Calculations on MgBa3O in Pm-3m (+2% equibiaxial strain in (001), other strain components zero) with GGA-PBEsol (remark: without LO-TO splitting) yield a highest Γ-point phonon frequency of 133 cm^-1.

With MACE-MPA-0+D3(BJ) (machine-learned potential), we obtain for AgGaSTe in Cc (remark: without LO-TO splitting) a highest Γ-point phonon frequency of 318 cm^-1.

Calculations on Pt9NiMn2 in P-3m1 (+1.6% biaxial strain parallel to (0001)) with r²SCAN (remark: without LO-TO splitting) yield a highest Γ-point phonon frequency of 212 cm^-1.

Calculations on Al2Si2O7 in C2/m with rigid-ion Morse (force field) (remark: doubtful: it relaxed to a cell whose proportions differ from the given one's by over 8%; without LO-TO splitting) yield a highest Γ-point phonon frequency of 1080 cm^-1.

With GGA-PBEsol, we obtain for SnMgPb2Te4 in R3m (-2% biaxial strain parallel to (11-20)) (remark: without LO-TO splitting) a highest Γ-point phonon frequency of 217 cm^-1.

With MACE-MPA-0+D3(BJ) (machine-learned potential), we obtain for Cd6SeTe5 in R3 (remark: without LO-TO splitting) a highest Γ-point phonon frequency of 167 cm^-1.

Calculations on PtBa2Si in R3m with PET-OMAD-S (machine-learned potential) (remark: without LO-TO splitting) yield a highest Γ-point phonon frequency of 287 cm^-1.

With r²SCAN, we obtain for ordered In0.5Ga0.5Sb in P3m1 (remark: without LO-TO splitting) a highest Γ-point phonon frequency of 207 cm^-1.

With HSE, we obtain for InAsO4 in I41/amd (remark: without LO-TO splitting) a highest Γ-point phonon frequency of 914 cm^-1.

Calculations on Al2PbS4 in I422 with PBEsol+SOC (remark: without LO-TO splitting) yield a highest Γ-point phonon frequency of 497 cm^-1.

Calculations on AlCuMg2Se4 in I-42m (+3% equibiaxial strain in (100), other strain components zero) with SOGGA (remark: without LO-TO splitting) yield a highest Γ-point phonon frequency of 325 cm^-1.

Calculations on BiSbAlS4Br in Cm (-0.8% biaxial strain in the (001) plane) with rVV10 (remark: without LO-TO splitting) yield a highest Γ-point phonon frequency of 332 cm^-1.

Calculations on TaRuCo in P63/mmc (+3% uniaxial strain along [0001]) with GGA-PBEsol (remark: without LO-TO splitting) yield a highest Γ-point phonon frequency of 260 cm^-1.

With DFT-LDA, we obtain for SnCu2Te3 in Imm2 (remark: without LO-TO splitting) a highest Γ-point phonon frequency of 210 cm^-1.

Calculations on Ti2ZrSe6 in P-3m1 with DFT-LDA (remark: without LO-TO splitting) yield a highest Γ-point phonon frequency of 307 cm^-1.

Calculations on Al3GaN3As in P3m1 (-1.6% biaxial strain parallel to (0001)) with GGA-PBEsol (remark: without LO-TO splitting) yield a highest Γ-point phonon frequency of 707 cm^-1.